First-principles data

ThRbCsBr6 in I-4, no. 82 by hybrid DFT (HSE06) → calculated least direct gap 5.41 eV
cubic perovskite TiSrO3 by DFT (r2SCAN) → electronic permittivity by r2SCAN 5.64 [experimental value: electronic permittivity 5.2 (perovskite)]